DFT results

PBEsol on r2SCAN+rVV10 geometries predicts that a free-standing (-111) film of 6 cation layers cut from monoclinic (P21/c) HfO2 (2×1 cell, bare, doped with 2 Al for Hf and 1 O vacancy per 87 Å² cell, dopants in the outermost cation layer) (remark: the same calculation in r2SCAN+rVV10 missed its lab check) has an E(Al in the given layer) − E(Al at the film center) of -0.872 eV per Al.